Q: What does optB88-vdW//rev-vdW-DF2 give for the reaction SiCl2F2* → SiCl2F* + F* on Si-terminated PtSi(011) (axes b < a < c) (remark: not checked against measurements)?
A: The reaction energy with each species adsorbed separately is -1.15 eV.